formula, space group, functional, Reuss bulk modulus at 300 K by a learned potential [GPa]
AlSc3, P6_3/mmc, "a learned potential, Reuss's bound at 300 K, on a structure that the potential relaxed and DFT didn't", 65.8
HfZr2N4, Fd-3m, "a learned potential, Reuss's bound at 300 K, on a structure that the potential relaxed and DFT didn't", 219.1
ZnCo2Ti3, Fd-3m, "a learned potential, Reuss's bound at 300 K, on a structure that the potential relaxed and DFT didn't", 143.5
CoReY, Imma, "a learned potential, Reuss's bound at 300 K, on a structure that the potential relaxed and DFT didn't", 140.2
ordered Mg0.5Cd0.5Ni, Fm-3m, "a learned potential, Reuss's bound at 300 K, on a structure that the potential relaxed and DFT didn't", 101.7
Sc8O, P-3m1, "a learned potential, Reuss's bound at 300 K, on a structure that the potential relaxed and DFT didn't", 65.6
Sc2Cd3Ge3S12, P312, "a learned potential, Reuss's bound at 300 K, on a structure that the potential relaxed and DFT didn't", 13.9
W3Zr2CeLa2N12, I4_1/acd, "a learned potential, Reuss's bound at 300 K, on a structure that the potential relaxed and DFT didn't", 166.5